Calculated properties

[rMS-RPBEl] ordered Mg0.4Zn0.6S in Imm2, (100) slab, 7.7 Å thick film: conduction band minimum below the vacuum level = 2.85 eV